DFT results

## gas-phase dissociative ionization e⁻ + Cu(acac)2 → Cu(acac) + acac⁺ (rearranged) + 2 e⁻, acac: acetylacetonato
ωB97M-V//ωB97X-D3(BJ) results
remark: not checked against measurements
thermochemical threshold energy at 0 K: 11.31 eV

## gaseous GaBr3(NHMe2)⁻, doublet, anion of: tribromo(dimethylamine)gallium
ωB97X-D3(BJ) results
highest Hirshfeld spin population on one Br atom: 0.18
Hirshfeld spin population on the dimethylamine ligand: 0.02

## the aqueous cleavage of the Si-N bond of Si(NH2)F2-NHSiH3 (a cluster model of silicon nitride) by H3PO4, 3 further explicit waters, etchant at 1 mol/L, associative path
r2SCAN-D4/SMD//B3LYP-D4 results
remark: this method missed its lab check
Gibbs energy of the reactant complex relative to the separated reactants (25 °C): 17.9 kJ/mol
Gibbs energy of the first intermediate relative to the separated reactants (adduct, 25 °C): -36.3 kJ/mol
Gibbs energy of the second transition state relative to the separated reactants (Si-O forms, 25 °C): -5.1 kJ/mol
Gibbs energy of the second intermediate relative to the separated reactants (adduct, 25 °C): -24.7 kJ/mol
Gibbs energy of the third intermediate relative to the separated reactants (adduct, 25 °C): -57.5 kJ/mol
Gibbs energy of the fourth intermediate relative to the separated reactants (adduct, 25 °C): -72.8 kJ/mol

## NaAlSi (P4/nmm, tetragonal), r2SCAN structure
PBEsol + Boltzmann transport with a constant mean free path results
remark: the same calculation in r2SCAN missed its lab check; a component's sign depends on the scattering that is assumed; so anisotropic that a polycrystal's value can lie far from the mean
ordinary weak-field Hall coefficient at 295 K (negative if electron-like) (field along a): 92.8 ×10⁻¹⁰ m³/C
ordinary weak-field Hall coefficient at 295 K (negative if electron-like) (field along c): 6.02 ×10⁻¹⁰ m³/C
ordinary weak-field Hall coefficient at 295 K (negative if electron-like) (averaged over directions): 63.9 ×10⁻¹⁰ m³/C

## bare Mo(110), reaction Si2H6 → SiH3* + SiH3* (dissociative adsorption), 1.12 nm² cell
rev-vdW-DF2//r2SCAN+rVV10 results
remark: not checked against measurements
adsorption energy before reaction (negative if bound): -4.29 eV
reaction energy (from the separated reactants to the product): -4.53 eV

## P63mc 4H-SiC with 1.56% substitution of Si by Al (7.6×10²⁰ cm⁻³), periodic array of neutral dopants, site beside 4 C (hexagonal), at the undoped r2SCAN lattice, site symmetry 3m, no spin-orbit coupling
LAK on r2SCAN geometries results
remark: not checked against measurements; another form is close in energy, and other methods may prefer it
shift on doping of the lowest level into which the valence band edge splits: -0.356 eV
spectral weight of the lowest level into which the valence band edge splits: 8 %
shift on doping of the second-lowest level into which the valence band edge splits: 0.070 eV
spectral weight of the second-lowest level into which the valence band edge splits: 91 %

## InN (P63mc), interstitial Cu at the I2 stacking fault on (0001), charge +1
r²SCAN results
Bader charge of Cu (on the lowest site in the fault): 0.42 e
distance from Cu to its nearest atom (on the lowest site in the fault): 2.113 Å
Bader charge of Cu (far from the fault): 0.41 e
distance from Cu to its nearest atom (far from the fault): 2.066 Å

## adsorbate-free β-Si<sub>3</sub>N<sub>4</sub>(0001), C atom (in C2H5O; bonded to 2 H, O and C) of reacted EtOH (split into C2H5O (on Si) and H (on N)), coverage 0.67 per nm²
r2SCAN ΔSCF on r2SCAN+rVV10 geometries results
remark: not checked against measurements; the surface is metastable, as it has a lower form; other products may be lower
core-level C 1s binding-energy shift (relative to C bonded to 2 H, O and C in gaseous EtOH): -1.03 eV
initial-state part of the C 1s shift (relative to C bonded to 2 H, O and C in gaseous EtOH): 0.31 eV
final-state (screening) part of the C 1s shift (relative to C bonded to 2 H, O and C in gaseous EtOH): -1.34 eV

## uncovered (111) face of CoSi<sub>2</sub> with a terminal silicon–cobalt–silicon trilayer, surface Si atom (bonded to 3 Co and 2 Si, and to O of the adsorbate; level with the adsorbate-free surface's top heavy atom) beside reacted CF3COOH (split into OH (on Co and Si) and C2F3O (on Co and Si)), coverage 0.91 per nm²
PBEsol ΔSCF on r2SCAN+rVV10 geometries results
remark: its lab check passed, but had no case like this; other products may be lower
core-level Si 2p3/2 binding energy (from the Fermi level, calibrated to one measured line): 99.93 eV
core-level Si 2p3/2 binding-energy shift (relative to the substrate's own line): 0.36 eV

## zinc-blende SiGe (F-43m), interstitial W, an ordered alloy, in its lowest form at each charge
DD-r2SCAN results
remark: not checked against measurements
relaxation volume (charge +1, Fermi level at the valence band top): 7.3 Å³
relaxation volume (charge +1, Fermi level at the conduction band bottom): 4.6 Å³
slope of the formation energy with tensile biaxial strain in the (001) plane (charge +1, Fermi level at the valence band top): -51 meV/%
slope of the formation energy with tensile strain under uniaxial stress along [110] (charge +1, Fermi level at the valence band top, minimum over orientations): -26 meV/%
slope of the formation energy with tensile strain under uniaxial stress along [110] (charge +1, Fermi level at the valence band top, maximum over orientations): -23 meV/%

## dissociation of adsorbed Mo(NH<sub>3</sub>)Br<sub>3</sub> into adsorbed Mo(NH<sub>2</sub>)Br<sub>3</sub> and H on Mo/N-terminated β-Mo<sub>2</sub>N(001)
harmonic transition-state theory on r2SCAN+rVV10//rev-vdW-DF2 results
remark: the same calculation in rev-vdW-DF2 missed its lab check on barriers; may include the slab's own magnetism; the barrier may be far too high, as the path may not begin at the reactant's lowest pose
log10 of the forward rate constant in s⁻¹ (200 °C): 7.4
log10 of the forward rate constant in s⁻¹ (300 °C): 8.2
log10 of the forward rate constant in s⁻¹ (400 °C): 8.9
log10 of the backward rate constant in s⁻¹ (300 °C, per site at unit coverages): -2.4

## Mg at the coincidence boundary between Cu (111) and Ru (0001), substituting for Cu 3.2 Å from the interface plane, one solute atom per 0.72 nm², matched at 13:12 surface cells, rotated by 16.1°, Ru strained by -2.7% and -2.7%
r²SCAN results
remark: not checked against measurements; an idealized interface, with no sites tried inside the Ru
segregation energy from a substitutional site in bulk Cu (negative if bound): -0.06 eV